Calculated properties

| Compound | Space group | Case | Theory | E$_{form}$ [eV] |
|---|---|---|---|---|
| Hg$_6$ZnSe$_3$Te$_4$ | Cm, #8 | neutral Te vacancy (site 1 of 4), 42-atom supercell, referenced to the pure elements | DFT-PBEsol | 1.89 |